We ran PBE0-D3(BJ) on gaseous Zr(NMe2)4(NH3) and found that its dipole moment is 3.76 D, its HOMO energy is -5.11 eV, its calculated HOMO-LUMO gap is 4.51 eV, its zero-point energy is 949.6 kJ/mol, its standard entropy at 298 K is 674 J/(mol K) and its harmonic wavenumber of the strongest infrared band is 2948 cm-1.
When the gas-phase reaction [BEt3]2 → 2 BEt3 is calculated with PBE0-D3(BJ) (remark: not checked against measurements; the dimer is a loose pair), the dissociation enthalpy at 298 K is 18.7 kJ/mol and the reaction entropy at 298 K and 1 bar is 155 J/(mol K).
We ran ωB97M-V//PBE0-D3(BJ) on the gas-phase reaction AsMe2(NMe2) → AsMe2 + NMe2 (remark: not checked against measurements) and found that its bond dissociation enthalpy at 298 K is 236.8 kJ/mol, its Gibbs energy of reaction at 298 K and 1 bar is 181 kJ/mol, its Gibbs energy of reaction at 500 K and 1 bar is 144 kJ/mol and its Gibbs energy of reaction at 700 K and 1 bar is 107 kJ/mol.
When one extra Cu atom in organosilicate glass (SiCOH) with a 1:1 methyl:Si ratio (mean over the most stable site of each cell) is calculated with HSE06 on r²SCAN geometries (remark: not checked against measurements; the glass is a bond-switching model), the transition level above valence band (+2/+1) is 0.25 eV and the transition level above valence band (+1/-1) is 4.51 eV.
We ran HSE on ruthenium on the zirconium site (Ru_Zr) in monoclinic zirconia (spin state with total moment 1 μB for defect charge -1 and 0 μB for defect charge -2) (remark: such values missed their lab check) and found that its relaxation energy (charge -1, from the geometry of charge -2) is 0.94 eV, its Huang Rhys factor (charge -1, from the geometry of charge -2) is 20, its effective phonon energy (charge -1, along the -1/-2 configuration coordinate) is 40 meV, its relaxation energy (charge -2, from the geometry of charge -1) is 0.86 eV, its Huang Rhys factor (charge -2, from the geometry of charge -1) is 19 and its effective phonon energy (charge -2, along the -1/-2 configuration coordinate) is 36 meV.
When an isolated pair of neutral C and Hg atoms (lowest electronic state found, spin-unrestricted) is calculated with scalar-relativistic r²SCAN, the expectation value of S² (0.2 Å apart) is 0.00, the expectation value of S² (0.25 Å apart) is 0.00, the expectation value of S² (0.3 Å apart) is 0.00, the expectation value of S² (0.35 Å apart) is 0.00, the expectation value of S² (0.4 Å apart) is 0.00 and the expectation value of S² (0.45 Å apart) is 0.00.
When the reaction Rh(CO)4* → Rh(CO)3* + CO* on Rh(111) precovered with 4.0 CO per nm² (1.01 nm² cell) is calculated with harmonic transition-state theory on optB88-vdW//rev-vdW-DF2 (remark: the same calculation in rev-vdW-DF2 missed its lab check on clean surfaces' barriers), the log10 of the backward rate constant in s⁻¹ (300 °C, per site at unit coverages) is 9.0.
When an argon interstitial defect (Ar_i) in C-type yttrium oxide (μ_i = μ_i(pure element) for every species) is calculated with HSE (remark: a lower state may be missing; not checked against measurements), the formation energy with Fermi level in mid gap is 4.41 eV, the most stable charge with Fermi level in mid gap is 0.00 e and the formation energy with Fermi level at valence band top (charge 0) is 4.41 eV.
When dissociative electron attachment to gas-phase TiF producing Ti⁻ and F is calculated with CCSD(T)//ωB97X-D3(BJ) (remark: not checked against measurements), the thermochemical threshold energy at 0 K is 5.80 eV.
When the gas-phase reaction CoCp(CO)2 + Si(OH)4 → Co(OSi(OH)3)(CO)2 + CpH (second reactant: a molecular model of a silanol, in a model with no Si-H; surface modeled: silica) is calculated with ωB97M-V//ωB97X-D3(BJ) (remark: not checked against measurements; the new group bends back onto the metal, which a surface may not allow), the reaction enthalpy at 298 K is 79.0 kJ/mol, the Gibbs energy of reaction at 100 °C and 1 bar is 68.4 kJ/mol, the Gibbs energy of reaction at 200 °C and 1 bar is 66.4 kJ/mol, the Gibbs energy of reaction at 300 °C and 1 bar is 64.5 kJ/mol and the Gibbs energy of reaction at 400 °C and 1 bar is 62.7 kJ/mol.
When the 24 Zn atoms in amorphous InGaZnO_x (In/Ga/Zn molar ratio 4/2/3) (defect-free, melt-quenched sample 1) is calculated with r²SCAN (remark: such values missed their lab check; a learned potential made the glass), the mean size of the quadrupole coupling C_Q of ⁶⁷Zn (over all) is 19.5 MHz, the mean size of the quadrupole coupling C_Q of ⁶⁷Zn (over the 18 bonded to 4 O) is 19.5 MHz and the mean size of the quadrupole coupling C_Q of ⁶⁷Zn (over the 5 bonded to 5 O) is 13.3 MHz.
When the CoAl film grown by thermal ALD from successive Co(CH2CHCH2)(CO)3, Al(CH3)3 and H2 exposures, in that order, on Al/Co-terminated CoAl(110) (doses: 10 Pa for 2 s then 100 Pa for 10 s then 100 Pa for 10 s, with 5 s purges) is calculated with a mean-field microkinetic model on rev-vdW-DF2 (worse than guessing on published processes) (remark: this model missed its lab check; growth from the precursor alone may be false; the model has no sink for the precursor's carbon, so any that stays limits growth; unlimited, CVD-like growth from an endless supply of gas, with solid C favoured), the net Al growth per cycle (200 °C) is 2.1 atoms/nm² and the net Co growth per cycle (200 °C) is 2.1 atoms/nm².
When an In atom (bonded to 5 O at 2.04 to 2.20 Å) in amorphous InGaZnO_x (In/Ga/Zn molar ratio 5/1/3) (defect-free, melt-quenched sample 4) is calculated with r²SCAN with semicore states (remark: such values missed their lab check, which had only other elements; a learned potential made the glass), the quadrupole coupling C_Q of ¹¹⁵In is 460 MHz.
We ran r²SCAN on wurtzite AlN with Sc on 33.3% of the cation sites ((0001) film at +1% biaxial strain, one quasi-random Al32Sc16N48 cell) (remark: not checked against measurements) and found that its lattice constant a is 3.296 Å and its lattice constant c is 4.950 Å.
We ran r²SCAN+rVV10 on the etch step *Al + *NH2 + HF(g) + HF(g) → *Al-F + HF(g) + NH3(g) (HF turning NH2 into NH3, with a second HF as the proton's relay) on AlN(0001) face with θ_NH2 = 3/4 and θ_NH3 = 1/4 on the topmost Al sites (A_cell = 1.00 nm²) (remark: not checked against measurements; a higher saddle may lie on the way; the polar slab has an unscreened field; the saddle covers only a later part of the step) and found that its activation barrier (from the start of the path) is 1.75 eV and its transition-state energy (relative to the separated reactants) is 0.01 eV.
We ran r²SCAN with half a core hole on an O atom (neighbours Ga at 1.83 Å (which has 4 O), In at 2.11 Å (6 O), In at 2.18 Å (6 O), In at 2.27 Å (6 O)) in amorphous form of InGaZnO4 (defect-free, melt-quenched sample 5, broadened by 1 eV, energy scale aligned to the experimental peak of ZnO) (remark: not checked against measurements; a learned potential made the glass) and found that its peak cross-section of the O K-edge absorption (1st of 2 peaks) is 0.86 Mb and its peak cross-section of the O K-edge absorption (2nd of 2 peaks) is 1.19 Mb.